Calculated properties

Tl2Ga2SSe3 (space group P3m1) by PBE+D3(BJ) -> ΔEf -0.33 eV/atom
AgSbO2 (space group C2/m, no. 12) by PBEsol -> ΔEf -0.86 eV/atom
Gd3CuSi2 (space group Pnma, no. 62) by PBE+U -> ΔEf -0.63 eV/atom
Sr2InPS6 (space group Pmm2, no. 25) by PET-OMat-S (machine-learned potential) -> ΔEf -0.93 eV/atom